* orthorhombic bismuth orthoborate (BiBO3) [#33]: HSE06 calculated electronic band gap 4.9 eV
* orthorhombic Ag2BaTe2 [#62]: HSE06 calculated electronic band gap 1.5 eV
* cubic TmCuAu6 [#225]: r2SCAN (remark: 4f levels left out) calculated electronic band gap 0.0 eV
* orthorhombic LiCaSb [#62]: HSE06 calculated electronic band gap 1.2 eV
* PbSnF8 [Cmmm]: HSE06 calculated electronic band gap 3.9 eV
* orthorhombic Cs4SrCdSe4 [#23]: HSE06 calculated electronic band gap 3.0 eV
* hexagonal cobaltous oxide (CoO) [#194]: HSE06 calculated electronic band gap 3.1 eV
* monoclinic Na3Fe2CrO6 [#12]: r2SCAN+U calculated electronic band gap 1.8 eV